{"formula": "Ge", "sg": "I41/amd", "case": "neutral O interstitial, under +0.5% of biaxial strain in the (001) plane, 32-atom cell", "xc": "PBEsol", "density of states within about 0.4 eV of the Fermi level [states/eV per atom]": 0.033}
{"formula": "InN", "sg": "I4/mmm", "case": "neutral H interstitial, under -0.75% of biaxial strain in the (001) plane, 32-atom cell, In-rich", "xc": "PBE", "formation energy [eV]": 0.9}
{"formula": "WTaSSe3", "sg": "#156", "case": "substitutional P on the S site (P_S), 1 in 4", "xc": "LDA", "remark": "doubtful: it includes the strain energy of another functional's geometry", "substitution energy [eV]": 2.0}
{"formula": "Li2RbH3", "sg": "#164", "case": "(11-20) surface, 6.7 Å film", "xc": "PBE", "remark": "doubtful: the cells may differ in a second way, such as a distortion that only some of them made, so their differences needn't come from the stated change", "ionization potential [eV]": 3.4}
{"formula": "MoWS4", "sg": "#59", "xc": "PBE+D3(BJ)", "hole mass (harmonic mean over directions) [m_e]": 0.682}
{"formula": "NaLiNb2O6", "sg": "R3", "case": "Mg substituting for Li, 1 in 4", "xc": "PET-OMat-S (machine-learned potential)", "substitution energy [eV]": -0.9}
{"formula": "TaIrSi", "sg": "Pnma", "case": "(010) surface, 7.6 Å film", "xc": "optB88-vdW", "calculated band gap [eV]": 0.0}
{"formula": "Ga3InP2As2", "sg": "#8", "case": "(010) surface, 8.0 Å film", "xc": "revPBE+D3(BJ)", "electron affinity [eV]": 3.8}
{"formula": "H4FeMnO4", "sg": "#10", "case": "two-dimensional (2D) nanosheet, 2 layers", "xc": "HSE06", "remark": "not the ground state", "ionization potential [eV]": 2.8}
{"formula": "CuZrSiAs", "sg": "#129", "case": "(100) surface, 9.1 Å film", "xc": "optB88-vdW", "work function [eV]": 4.5}
{"formula": "NaGeN", "sg": "#186", "case": "(11-20) surface, 7.8 Å film", "xc": "PBE", "ionization potential [eV]": 3.0}
{"formula": "GeSi9", "sg": "#160", "xc": "PBEsol", "calculated widest gap near the Fermi level [eV]": 0.420, "calculated gap between filled and empty levels [eV]": 0.420}
{"formula": "PtZrS2Te2", "sg": "#6", "xc": "rev-vdW-DF2", "mean spacing of the layers [Å]": 6.169}
{"formula": "NbN", "sg": "I41md", "case": "(110) surface, 6.1 Å film", "xc": "PBE", "ionization potential [eV]": 2.5}
{"formula": "wurtzite aluminum nitride", "case": "(10-10) surface, 5.4 Å film", "xc": "HSE06@PBE", "calculated band gap [eV]": 3.8, "observed": "bulk AlN (P63mc): band gap = 6.28 eV"}
{"formula": "Rh4SrBaGe4", "sg": "#12", "case": "(010) surface, 4.2 Å film", "xc": "PBEsol", "work function [eV]": 3.8}
{"formula": "nickel monosilicide", "case": "(001) thin film, about 14 Å thick, with Pt for the outermost Ni", "xc": "LDA", "work function [eV]": 4.7}
{"formula": "Ti5C2N3", "sg": "#12", "case": "substitutional Pb on the Ti site (Pb_Ti) (next to 4 C and 2 N), 1 in 15", "xc": "PBE", "density of states within about 0.4 eV of the Fermi level [states/eV per atom]": 0.372}
{"formula": "Ni2CoSi6", "sg": "#164", "case": "neutral Si antisite on the Ni site (Si_Ni), 36-atom cell", "xc": "PBE", "mean outward shift of the defect site's first shell of neighbours [Å]": 0.096, "largest shift of a host atom [Å]": 0.104}
{"formula": "VZrS4", "sg": "#7", "xc": "PBEsol+U", "net magnetic moment [μB per atom]": 0.2}
{"formula": "Ti2HfN3", "sg": "#164", "case": "(10-10) surface, 10.6 Å film", "xc": "PBEsol", "surface energy [J/m²]": 2.9}
{"formula": "LiOH", "sg": "P4/nmm", "xc": "r²SCAN+D3(BJ)", "lattice constant a [Å]": 3.486, "density [g/cm³]": 1.590, "mean distance to the nearest neighbour [Å]": 1.285, "mean spacing of the layers [Å]": 4.115, "observed": "a = 3.549, c = 4.334 Å (tetragonal, single crystal, single-crystal neutron diffraction), density = 1.46 g/cm³ (tetragonal, 298 K)"}
{"formula": "FeNi", "sg": "#166", "xc": "LDA", "density of states within about 0.4 eV of the Fermi level [states/eV per atom]": 1.280, "spin polarisation near the Fermi level [%]": -22.52, "largest spin moment on one atom [μB]": 2.212, "observed": "Fe0.5Ni0.5 (alloy, Fm-3m): ordered moment = 2.6 μB (for Fe, neutron diffraction and magnetometry)"}
{"formula": "La2ZnP2Te", "sg": "#187", "case": "(11-20) surface, 6.9 Å film", "xc": "PBE", "surface energy [J/m²]": 0.6}
{"formula": "GaAlSb2", "sg": "R3m", "case": "(11-20) surface, 6.6 Å film", "xc": "PBE", "ionization potential [eV]": 4.7}
{"formula": "TiZrPbCaO6", "sg": "#6", "xc": "r2SCAN", "remark": "doubtful", "mean electron effective mass [electron masses]": 1.05}
{"formula": "Ge2Sc3SbSe4Te4", "sg": "C222", "xc": "PET-OMat-S (machine-learned potential)", "volume [Å³ per atom]": 28}
{"formula": "Ga2BaLi2", "sg": "#139", "case": "(100) surface, 7.4 Å film", "xc": "PBEsol", "mean distance to the nearest neighbour [Å]": 2.717, "distance between the film's outermost nuclei [Å]": 6.060, "shortest distance between two atoms [Å]": 2.422}
{"formula": "Li4H8O4I2BrCl", "sg": "#6", "xc": "MACE-MPA-0 (machine-learned potential)", "elastic Debye temperature [K]": 242.0}
{"formula": "ZnCdTe2", "sg": "#160", "case": "(11-20) surface, 9.0 Å film", "xc": "PBEsol+D3(BJ)", "electron affinity [eV]": 3.9}
{"formula": "Hf2SnZrBa4O12", "sg": "#139", "xc": "SevenNet-l3i5 (machine-learned potential)", "bulk modulus [GPa]": 152}
{"formula": "GeSb2Se4", "case": "neutral Ge antisite on the Se site (Ge_Se) (site 4 of 4) in a sheet, 28-atom cell, from the pure elements", "xc": "LDA", "remark": "doubtful: it includes the strain energy of another functional's geometry", "formation energy [eV]": 1.5}